Computed values

Compound & Space group & System & Functional & Remark & me* [m0] \\
\hline
SrPbZr2O6 & I-42m & -3% biaxial strain in the (001) plane & PBE & doubtful & 0.51 \\
monoclinic In₃Al₃P₂As₄ & No. 8 & biaxially strained by +1.6% in the (010) plane, cell otherwise fixed & PBEsol & - & 0.06 \\